First-principles data

Compound	Symmetry	Functional	Calculated E_gap [eV]
Y4CN	Imma	TM	0.00